First-principles data

crystal	space group	case	method	remark	result
CsCl-type RuAl	-	Pd substitutional on Ru	r²SCAN	not checked against measurements	diagonal component of the isotropic elastic dipole tensor, P_11 = P_22 = P_33 (positive for lattice expansion) 1.4 eV
face-centered cubic Rh	-	substitutional Ge	GGA-PBEsol	this method missed its lab check	diagonal component of the isotropic elastic dipole tensor, P_11 = P_22 = P_33 (positive for lattice expansion) 0.8 eV
diamond cubic Si	Fd-3m, cubic	Al at an interstitial site, in the most stable geometry along its diffusion pathway	GGA-PBEsol	a rival form or path lies close; the same calculation in r2SCAN missed its lab check	principal value of the isotropic elastic dipole tensor, P, for q = +1 and E_F = E_VBM (positive = expansive) 6.8 eV
B2 NiAl	-	W substitutional on Ni	r²SCAN	not checked against measurements	diagonal component of the isotropic elastic dipole tensor, P_11 = P_22 = P_33 (positive for lattice expansion) 9.7 eV